Calculated properties

Ni3SiV2 (P63/mmc, no. 194) by r²SCAN => ΔHf -0.43 eV/atom
calcium acetylide (Immm, no. 71) by r²SCAN => ΔHf -0.14 eV/atom [measured: CaC2 (α): formation enthalpy = -62.76 kJ/mol (298 K)]
grattarolaite (Fe3O3(PO4)) (R3m) by r2SCAN+U => ΔHf -1.97 eV/atom
CaEuSi4 (P-3m1, no. 164) by r²SCAN => ΔHf -0.46 eV/atom
double perovskite barium manganese tungstate (Fm-3m, no. 225) by HSE06 => ΔHf -2.62 eV/atom
La5Se8Tl (I-4, no. 82) by r2SCAN+rVV10 => ΔHf -2.16 eV/atom
BeMgSi (Pnma, no. 62), no spin by r²SCAN => ΔHf 0.01 eV/atom
NaLiBe2N2 (I4/mcm) by HSE06 => ΔHf -0.64 eV/atom
LiPrPtSn (Pnnm) by r²SCAN => ΔHf -0.82 eV/atom
Cl3Li4NbS2 (R3m, no. 160) by HSE06+D3 => ΔHf -1.86 eV/atom
Fe2LiO6Os (R3, no. 146) by HSE06 => ΔHf -1.53 eV/atom
O6ThV2 (C2/m, no. 12) by r²SCAN => ΔHf -3.11 eV/atom
VReO6 (Pc) by r2SCAN+rVV10 => ΔHf -2.02 eV/atom
CsP2N3F2 (P31m) by r²SCAN => ΔHf -1.52 eV/atom
Lu3Cu4Si4 (Immm) by r²SCAN => ΔHf -0.66 eV/atom
EuNi5 (P6/mmm, no. 191) by PBE => ΔHf -0.17 eV/atom
ordered Se3Br1.5Cl0.5 (P1, no. 1) by r2SCAN+D4 => ΔHf -0.09 eV/atom
K2Nb2O9W (P21/m, no. 11) by r²SCAN => ΔHf -2.60 eV/atom
rock-salt NaF (Fm-3m) by r²SCAN => ΔHf -2.95 eV/atom [measured: formation enthalpy = -569 kJ/mol (standard enthalpy)]
GdOs2Si2B (P4/mmm) by PBE => ΔHf -0.51 eV/atom
Zr2NBr2 (P-3m1) by r2SCAN+rVV10 => ΔHf -1.70 eV/atom
BaS5Si2 (Fd-3m, no. 227) by r²SCAN => ΔHf -1.28 eV/atom
yttrium sesquiselenide (Fddd, no. 70) by PBE => ΔHf -1.92 eV/atom
Br6MgPd (R3, no. 146) by vdW-DF-cx => ΔHf -0.72 eV/atom
CaCo2Zn3 (P6/mmm, no. 191) by PBE => ΔHf -0.10 eV/atom
Cu2P3SiSr (P42/mmc, no. 131) by r²SCAN => ΔHf -0.46 eV/atom
Cr2O13Ta4 (C2/m, no. 12) by r2SCAN+U => ΔHf -2.97 eV/atom
AuLu2NaO4 (P-3m1, no. 164) by r²SCAN => ΔHf -2.73 eV/atom
AgSH (Ama2) by r²SCAN => ΔHf -0.14 eV/atom
S8Sc5U3 (R-3m, no. 166) by r2SCAN+rVV10 => ΔHf -1.96 eV/atom
CoFe2O6Tc (Pna21, no. 33) by r2SCAN+U => ΔHf -1.61 eV/atom
LiNSr (P42/mmc, no. 131) by r²SCAN => ΔHf -0.61 eV/atom